Computed values

Al₃AgIn₂Ti₂ [Pmmm, No. 47] was studied in r2SCAN-L (remark: doubtful: it includes the strain energy of another functional's geometry), where its ΔE_mix vs. Pmmm Ti₂Ag₃Al₃ and Pmmm Ti₂In₃Al₃ equals -84.34 meV/atom.